Computed values

formula, case, method, result
the gas-phase ligand exchange Pt(CH3)3Cp + Al(CH3)3 → Pt(CH3)4 + Al(CH3)2Cp, -, ωB97X-D3(BJ), distance between the Pt and C atoms of the reacting bond in the first reactant 2.32 Å; MBO of the reacting Pt–C bond in reactant 1 1.37; Pt Hirshfeld charge (first reactant) 0.49 e; d(Al–C) of the reacting bond in the second reactant 1.96 Å; Mayer bond order of the second reactant's reacting aluminum–carbon bond 1.05; Hirshfeld charge at the Al center of the second reactant 0.59 e
transition state of the gas-phase silylation Pt(CH3)2(cod) + SiHCl3 → Pt(SiCl3)(CH3)(cod) + CH4, "singlet path, step 2 of 2; cod: 1,5-cyclooctadiene", ωB97X-D3(BJ), platinum–carbon distance for the bond that the reaction cleaves 2.25 Å; MBO of the Pt–C bond that breaks in the reaction 0.60; hydrogen–silicon distance for the bond that the reaction cleaves 2.77 Å; MBO of the H–Si bond that breaks in the reaction 0.05; Pt-Si bond distance (bond that forms during the reaction) 2.36 Å; Pt-Si Mayer bond order (bond formed by the reaction) 0.77